First-principles data

formula; symmetry; case; method; remark; result
gaseous SbO2F; -; name: fluorodioxoantimony; binary-encounter-Bethe (BEB) theory on Hartree-Fock orbitals with an ωB97M-V threshold; not checked against measurements; "total electron ionization (EI) cross-section maximum 6.76 Å²; energy of the electron-impact ionisation cross-section maximum 96 eV"
a-InGaZnO4 at a low density of 4.75 g/cm³; -; "O atom (neighbours Zn at 1.85 Å (which has 3 O), Ga at 1.90 Å (4 O), In at 2.12 Å (3 O); 2.68 Å from the defect) at an O vacancy (charge 0; the missing O was bonded to 2 In and 1 Zn; nearest metals In at 2.1 Å, In at 2.2 Å, Zn at 2.5 Å, Zn at 2.8 Å and Zn at 3.6 Å), spectral broadening 1 eV, measured ZnO peak used as the energy calibration standard"; LAK with a full core hole on r²SCAN geometries; "not checked against measurements; a learned potential made the glass"; "O K-edge XAS peak cross-section (1st of 3 peaks) 1.07 Mb; O K-edge absorption cross section at the 2nd of 3 peaks 0.61 Mb; O K-edge XANES intensity at the top of peak 3 of 3 (as a cross section) 0.45 Mb"
HF/Ge(100) at a coverage of 6.3 HF per nm², starting from the clean p(2×2) buckled-dimer surface; -; reaction HF(g) → HF(surface, split or whole), in-plane supercell area: 1.28 nm2; rev-vdW-DF2//r²SCAN+rVV10; "r2SCAN+rVV10 missed its lab check on metals; a rebuilt layer, which a real surface needn't reach"; "integral reaction energy at this coverage, averaged from zero coverage -0.90 eV; avg. reaction energy, initial coverage 4.7 nm⁻², final coverage as stated -0.44 eV"
gas-phase ion-pair formation e⁻ + MgCl(OtBu) → Mg(OtBu)⁺ (rearranged) + Cl⁻ + e⁻; -; -; r²SCAN-D4//ωB97X-D3(BJ); not checked against measurements; E_th (thermochemical, 0 K) 8.24 eV
MoO2Br2(a) → MoO2Br(a) + Br(a) on the Mo(110) surface with a preadsorbed bromine density of 3.6 atoms/nm²; -; periodic surface cell of 1.12 square nanometres; harmonic transition-state theory on RPBE//rev-vdW-DF2; "the layer rearranges into a higher form than its reference, and a lower one may exist; it may split as it lands; the saddle has no imaginary mode on a rigid slab; may be too fast, as any rise to the separated fragments isn't counted"; "log10 k_f(200 °C) in s⁻¹ 10.4; log10 k_f(300 °C) in s⁻¹ 10.8; log10 k_f(400 °C) in s⁻¹ 11.0"
the gas-phase oxidative addition Co(CH2CHCH2)(CO)2 + HCl → CoH(CH2CHCH2)Cl(CO)2; -; -; ωB97M-V//ωB97X-D3(BJ); this method missed its lab check on activation energies; activation enthalpy ΔH‡ at 298 K for the singlet pathway from isolated reactants 33.0 kJ mol⁻¹
Pca2₁ HfO2 with an uncompensated oxygen-vacancy concentration of 3.12% of the O sublattice; -; supercell of Hf32O62, σ_ij = 0 for all components; r²SCAN+rVV10; not checked against measurements; "a 5.230 Å; lattice constant b 5.015 Å; c-axis lattice parameter 5.025 Å"
ruthenium aluminide; Pm-3m; Ni diffusing by the vacancy mechanism, substituting for Ru, as a complex with a vacant Ru site; r2SCAN; -; "nickel Bader net charge in the minimum-energy state -1.12 e; magnetic moment of Ni in the lowest-energy state 0.0 μB; ΔV_rel (ground state) -4.3 Å3; minimum Ni-Al distance in the ground state 2.57 Å; minimum Ni-Ru distance in the ground state 2.92 Å"
nickel disilicide; -; B-steps, running along a close-packed direction with triangular microfacets, on the (111) surface, fluorite structure, unreconstructed, terrace ending in a whole Si-Ni-Si layer, one layer high, from the vicinal (553) surface with terraces 14.3 Å wide, second lowest-energy edge termination in PBEsol at midway chemical potentials, whose least coordinated atom is Ni with 4 neighbours, with 1 fewer Si atom per period than the crystal and its terraces would have, for the Si atom with 8 neighbours within 2.80 Å; PBEsol; -; "displacement Δz from the ideal bulk site along the outward normal of the vicinal surface 0.05 Å; average bond length change relative to bulk 0.3 %"
CH3N(CH)CH2CN(CH)CH3 adsorbed on Al/Co-terminated CoAl(110); -; -; optB88-vdW//rev-vdW-DF2; the same calculation in rev-vdW-DF2 missed its lab check; energy of formation from CH4(g), NH3(g) and H2(g) 6.55 eV
non-crystalline In-Ga oxide of metal composition In:Ga = 2:1; -; "O atom (bonded to 2 In and 1 Ga; 3.44 Å from the defect) at interstitial H (charge -1; as a hydroxyl; nearest metals In at 2.4 Å, In at 2.5 Å, In at 2.6 Å, Ga at 2.8 Å and In at 3.1 Å)"; HSE06 on r²SCAN geometries; "such values missed their lab check; a learned potential made the glass; the structure isn't a minimum in HSE06; it may ionize in a larger cell; metals trap two of the electrons, and in HSE06 such forms are almost never as stable as charge +1"; electric quadrupole coupling constant C_Q of the O-17 nucleus 3.17 MHz
silicon (100) surface, 2×1 dimer reconstruction, with one hydrogen atom on each dimer atom; -; Mo(CO)6 adsorbed, 1.18 nm² supercell, gas pressure 10 Pa; transition-state theory on r²SCAN+rVV10; not checked against measurements; log10 of the equilibrium fractional coverage by the intact molecule at 250 °C, ignoring reactions -9.6